With r²SCAN+rVV10, we obtain for the (0001) surface of Fe7Co2 (space group P-3m1) (7.3 Å film) a workfunction of 3.80 eV.
With r²SCAN+rVV10, we obtain for the (100) surface of Ag2Sn3Se8 (space group C2/m) (12.5 Å film) a workfunction of 5.90 eV.
Calculations on a (100)-oriented IrRuLaB<sub>2</sub> surface (space group I-4m2, #119) (thickness t = 3.9 Å) with LDA yield a workfunction of 4.86 eV.
With SOGGA, we obtain for a (110)-oriented AlV<sub>3</sub> surface (space group P4/mmm, #123) (thickness t = 8.6 Å) a workfunction of 4.76 eV.
With GGA-PBEsol, we obtain for a (11-20)-oriented Al<sub>4</sub>PtRu surface (space group R-3m, #166) (thickness t = 4.1 Å) a workfunction of 4.43 eV.
With HSE06, we obtain for a (010)-oriented AgPtLa<sub>2</sub>Mg<sub>4</sub> surface (space group Amm2, #38) (thickness t = 4.4 Å) a workfunction of 3.11 eV.
With GGA-PBEsol, we obtain for a (11-20)-oriented Zn<sub>2</sub>Cd<sub>2</sub>KAs<sub>3</sub> surface (space group R-3m, #166) (thickness t = 10.5 Å) a workfunction of 4.07 eV.
Calculations on a (001)-oriented Cr<sub>2</sub>NiS<sub>4</sub> surface (space group C2/m, #12) (thickness t = 10.3 Å) with GGA-PBEsol yield a workfunction of 5.26 eV.
With r²SCAN, we obtain for a (100)-oriented Zr<sub>5</sub>Mg<sub>4</sub> surface (space group I4/mmm, #139) (thickness t = 18.8 Å) a workfunction of 3.28 eV.
With GGA-PBEsol, we obtain for a (100)-oriented Sn<sub>3</sub>Ge<sub>5</sub>C<sub>2</sub> surface (space group Imm2, #44) (thickness t = 7.7 Å) a workfunction of 4.40 eV.
Calculations on the (11-20) surface of RuCuZn2 (space group R-3m) (13.4 Å film) with r²SCAN yield a workfunction of 4.16 eV.
Calculations on a (10-10)-oriented ScYSb<sub>2</sub> surface (space group P-3m1, #164) (thickness t = 14.5 Å) with r²SCAN yield a workfunction of 4.67 eV.
Calculations on a (101)-oriented Pd<sub>5</sub>Rh surface (space group P4/mmm, #123) (thickness t = 5.3 Å) with r²SCAN yield a workfunction of 5.01 eV.
With HSE06, we obtain for the (101) surface of W3RuIr2 (space group P4/mmm) (10.7 Å film) a workfunction of 4.57 eV.
With r²SCAN+D3(BJ)-ATM, we obtain for a (10-11)-oriented Sn<sub>4</sub>PdIr<sub>2</sub> surface (space group R-3m, #166) (thickness t = 7.2 Å) a workfunction of 4.44 eV.
With r²SCAN, we obtain for a (110)-oriented Pd<sub>3</sub>CrTi<sub>4</sub> surface (space group P4/mmm, #123) (thickness t = 10.3 Å) (remark: doubtful) a workfunction of 4.17 eV.